Computed values

With HSE06-D3(BJ)//r²SCAN+rVV10, we obtain for the etch step (*N)2(*NH)SiH + HF(g) → (*N)2(*NH)SiF + H2(g) (HF replacing H) on β-Si₃N₄(0001) at 6.0 Si-H/nm² plus 6.0 NH/nm² (1.50 nm² cell) a computed thin-slab energy gap before the reaction step, taking surface states into account of 4.91 eV, a highest occupied level of the slab relative to the vacuum level before reaction of -5.74 eV, a pre-reaction lowest unoccupied energy level of the slab with respect to vacuum of -0.83 eV, a computed energy gap Eg of the thin slab with its surface states at the transition state of 4.97 eV, a computed E_LUMO − E_HOMO of the reacted thin slab (surface states counted, any gas product removed) of 4.94 eV and a top of the slab's occupied states relative to vacuum at the end of the step, with any evolved gas removed of -5.87 eV. With HSE06-D3(BJ)//r²SCAN+rVV10, we obtain for the etch step (*Si)Si(OH)3 + H2O(g) + H2O(g) → *SiH + H2O(g) + Si(OH)4(g) (H2O breaking the last Si-Si back bond, with a second H2O as the proton's relay; once the site has reacted with 2 H2O) on H-terminated Si(110) (one H per surface Si atom) (1.25 nm² cell) (remark: its k-points omit Γ, so the gap may be too wide; may include the relief of strain in an etched pit) a computed E_LUMO − E_HOMO of the reacted thin slab (surface states counted, any gas product removed) of 2.55 eV, a top of the slab's occupied states relative to vacuum at the end of the step, with any evolved gas removed of -5.59 eV and a lowest unoccupied energy level of the slab relative to vacuum after the reaction step and removal of any gaseous product of -3.03 eV. Calculations on the reaction O-H* + O-As(NMe2)2* → (O)2As(NMe2)* + HNMe2 (later ligand exchange; following O-H* + As(NMe2)3 → O-As(NMe2)2* + HNMe2; the grafted As is bonded to one O of the surface) on a-SiO₂ slab with a surface OH concentration of 4.1 per nm² (1.45 nm² cell) with HSE06-D3(BJ)//r²SCAN+rVV10 (remark: one patch of a glass that a learned potential made; the saddle covers only part of the step) yield a computed band gap Eg of the thin slab with surface states at the transition-state geometry of 4.37 eV. With r²SCAN+rVV10, we obtain for the etch step (*Ge)GeBr3 + HCl(g) → *GeH + GeBr3Cl(g) (HCl breaking the last Ge-Ge back bond; once the site has reacted with 2 Br2) on Ge(100)-(2×1), with one Br on each dimer atom (1.28 nm² cell) (remark: includes the strain of a crowded layer; its k-points omit Γ, so the gap may be too wide; other bonds change too; the saddle covers only a later part of the step) a computed energy gap Eg of the thin slab with its surface states at the transition state of 0.96 eV. With HSE06-D3(BJ)//r²SCAN+rVV10, we obtain for the reaction AlCl3(g) + H* → AlCl2* + HCl(g) (exchange with a surface group; the molecule's Cl atom bonds to the surface group's H atom, and the rest of the molecule stays on the surface) at a surface N atom on H-covered AlN(0001̄) (H on three top atoms in four, 1.00 nm² cell) (remark: its k-points omit Γ, so the gap may be too wide) a computed E_LUMO − E_HOMO of the thin slab before the step (surface states counted) of 4.09 eV, a highest occupied level of the slab relative to the vacuum level before the reaction of -4.76 eV, a lowest unoccupied energy level of the starting slab with respect to vacuum of -0.67 eV, a computed thin-slab band gap with surface states for the product surface after any gaseous product has desorbed of 4.75 eV, a highest occupied orbital energy E_HOMO of the reacted slab (vacuum level at zero, any gaseous product desorbed) of -6.31 eV and a slab LUMO energy relative to vacuum after the reaction step (any gaseous product removed) of -1.56 eV.